1. distorted form of the adsorbate-free c-TaN(100) surface, surface Ta atom (bonded to H and 5 N; 0.5 Å below the adsorbate-free surface's top heavy atom; one of 3 alike) beside reacted trisilylamine (split into SiH2 (on N and Ta), 3 × H (on Ta) and H4NSi2 (on N and Ta)), adsorbed at a surface density of 0.65 × 10¹⁴ per cm²: RPBE ΔSCF on r2SCAN+rVV10 geometries (remark: its lab check passed, but had no case like this; the thin slab distorts; the surface is metastable, as it has a lower form; the slab is probably too thin, so it may be 0.4 eV off; its calibration, in a metal, may not carry over; other products may be lower) binding energy of the Ta 4f7/2 photoemission line (zero at the Fermi level, calibrated using one measured line) 23.50 eV